Calculated properties

CaYAl8 (Cmmm), +1.2% [010] uniaxial strain / PW91 / density of states within about 0.2 eV of the Fermi level 0.516 states/eV per atom
CrPtTe4 (P2/m), at 8 GPa / rev-vdW-DF2 / density of states within about 0.2 eV of the Fermi level 0.350 states/eV per atom / spin polarisation near the Fermi level 11.57 % / largest spin moment on one atom 2.692 μB
ScCrH2 (Pmmm), ε = +2% along [001], all other strain components zero / GGA-PBE / density of states within about 0.2 eV of the Fermi level 0.423 states/eV per atom / mean Fermi velocity 3.165 10⁵ m/s / spin polarisation near the Fermi level -11.43 % / largest spin moment on one atom 1.827 μB
Re3Fe3Pt2 (Amm2) / GGA-PBE / density of states within about 0.2 eV of the Fermi level 0.801 states/eV per atom / spin polarisation near the Fermi level 45.23 % / largest spin moment on one atom 1.742 μB